Calculated properties

[r2SCAN] BiRuO4 (space group C2/c): sizes of spin moments (with spin-orbit coupling, Ru) = 1.33 μB
[r2SCAN+U] Tl2NiFeF6 (space group I4/mmm): sizes of spin moments (with spin-orbit coupling, Ni) = 1.74 μB, sizes of spin moments (with spin-orbit coupling, Fe) = 3.44 μB, net spin moment (with spin-orbit coupling) = 2.00 μB per formula unit
[r2SCAN] Co3Ir (space group P6_3/mmc): sizes of spin moments (with spin-orbit coupling, Co) = 2.02 μB, sizes of spin moments (with spin-orbit coupling, Ir) = 0.80 μB, net spin moment (with spin-orbit coupling) = 6.45 μB per formula unit
[r2SCAN] YSc2Sn (space group P4/mmm): sizes of spin moments (with spin-orbit coupling, Y) = 0.43 μB, sizes of spin moments (with spin-orbit coupling, Sc) = 0.71 μB, net spin moment (with spin-orbit coupling) = 2.61 μB per formula unit